Computed values

Pt4NbSe8Te2 (#156), at 0.5 GPa by r²SCAN+D3(BJ) => calculated bandgap energy 0.0 eV